Computed values

[r2SCAN with spin–orbit coupling] triclinic C₉H₁₀ClNO₃S (space group P1̄): valence-band spin splitting = 0.00 meV, valence-band spin-splitting strength αv = 0.00 eV Å, magnitude of the conduction-band spin splitting = 0.00 meV, coefficient α of the linear-in-k spin splitting in the conduction band = 0.00 eV Å
[r2SCAN with spin–orbit coupling] tetragonal barium strontium molybdenum oxide Ba₂SrMoO₆ (space group I4/m): valence-band spin splitting = 0.00 meV, valence-band spin-splitting strength αv = 0.00 eV Å, magnitude of the conduction-band spin splitting = 0.00 meV, coefficient α of the linear-in-k spin splitting in the conduction band = 0.00 eV Å
[r2SCAN with spin–orbit coupling] orthorhombic Cs₂GeP₄Zn₃ (space group C222): valence-band spin splitting = 0.00 meV, magnitude of the conduction-band spin splitting = 0.00 meV
[r2SCAN with spin–orbit coupling] trigonal AlGeO₄Tl (space group P31c): valence-band spin splitting = 0.00 meV, magnitude of the conduction-band spin splitting = 0.00 meV, coefficient α of the linear-in-k spin splitting in the conduction band = 0.08 eV Å
[r2SCAN with spin–orbit coupling] monoclinic rubidium silver gold sulfide RbAg₂AuS₂ (space group C2/m): valence-band spin splitting = 0.00 meV, valence-band spin-splitting strength αv = 0.00 eV Å, magnitude of the conduction-band spin splitting = 0.00 meV, coefficient α of the linear-in-k spin splitting in the conduction band = 0.00 eV Å
[r2SCAN with spin–orbit coupling] orthorhombic sodium iodate (space group Pnma): valence-band spin splitting = 0.00 meV, valence-band spin-splitting strength αv = 0.00 eV Å, magnitude of the conduction-band spin splitting = 0.00 meV, coefficient α of the linear-in-k spin splitting in the conduction band = 0.00 eV Å
[r2SCAN with spin–orbit coupling] monoclinic BrHg₂Sb₃ (space group C2/c): valence-band spin splitting = 0.00 meV, valence-band spin-splitting strength αv = 0.00 eV Å, magnitude of the conduction-band spin splitting = 0.00 meV, coefficient α of the linear-in-k spin splitting in the conduction band = 0.00 eV Å
[r2SCAN with spin–orbit coupling] pyrochlore O₇Pb₂Rh₂: valence-band spin splitting = 0.00 meV, valence-band spin-splitting strength αv = 0.00 eV Å, magnitude of the conduction-band spin splitting = 0.00 meV, coefficient α of the linear-in-k spin splitting in the conduction band = 0.00 eV Å
[r2SCAN with spin–orbit coupling] rhombohedral magnesium indium niobium oxide Mg₂InNbO₆ (space group R3): valence-band spin splitting = 22 meV, magnitude of the conduction-band spin splitting = 2 meV, coefficient α of the linear-in-k spin splitting in the conduction band = 0.07 eV Å
[r2SCAN with spin–orbit coupling] monoclinic GaGePSr₂ (space group P2₁/m): valence-band spin splitting = 0.00 meV, valence-band spin-splitting strength αv = 0.00 eV Å, magnitude of the conduction-band spin splitting = 0.00 meV, coefficient α of the linear-in-k spin splitting in the conduction band = 0.00 eV Å
[r2SCAN with spin–orbit coupling] Cs4PbO4 (space group P21/c): valence-band spin splitting = 0.00 meV, valence-band spin-splitting strength αv = 0.00 eV Å, magnitude of the conduction-band spin splitting = 0.00 meV, coefficient α of the linear-in-k spin splitting in the conduction band = 0.00 eV Å
[r2SCAN with spin–orbit coupling] rhombohedral potassium yttrium selenide KYSe₂ (space group R3̄m): valence-band spin splitting = 0.00 meV, valence-band spin-splitting strength αv = 0.00 eV Å, magnitude of the conduction-band spin splitting = 0.00 meV, coefficient α of the linear-in-k spin splitting in the conduction band = 0.00 eV Å